Computed values

Task: estimate the r2SCAN+U result for TiTcO4 (P1).
Answer: largest atomic moment 1.61 μB, magnetisation 0.00 T and lead of parallel spins over the best other order -105 meV per magnetic atom

Q: What does r2SCAN+rVV10 give for Bi2CrS6Sb (P21/c, no. 14)?
A: The density is 5.56 g/cm³, the energy above competing phases is 42 meV/atom and the cohesive energy is 3.55 eV/atom.

Q: What does hybrid DFT (HSE06) give for B12H10Mg (Imma, no. 74)?
A: The calculated least direct gap is 5.35 eV.

Task: estimate the r2SCAN+U result for BMgNiO4 (Pnma, no. 62).
Answer: volume 9.2 Å³/atom

Task: estimate the DFT (r2SCAN) result for YRh2PdPt4Al4 (I4/mmm).
Answer: volume 14.9 Å³/atom

Q: What does r2SCAN+rVV10 give for Fr4Sr3CaBi4 (P-42m)?
A: The net magnetic moment is 0.00 μB/atom.

Q: What does r2SCAN+rVV10 give for LiSm2Te5Y (C2/m, no. 12) (remark: 4f moments left out)?
A: The net magnetic moment is 0.00 μB/atom.

Task: estimate the DFT (r2SCAN) result for LiLa4ScTiO10 (P21).
Answer: volume 13.3 Å³/atom